CsKPb2I6 [P4/mmm] by PET-OMAD-S (machine-learned potential) → formation energy -1.07 eV per atom
CrMnTb2C4 [Pmmn] by DFT-PBE → formation energy -0.19 eV per atom
PbSiGe2 [P2] by DFT-PBEsol (remark: doubtful: it includes the strain energy of another functional's geometry) → formation energy 0.29 eV per atom
In2MoCsF6 [Fm-3m] by DFT-PBEsol (remark: doubtful: it includes the strain energy of another functional's geometry) → formation energy -2.09 eV per atom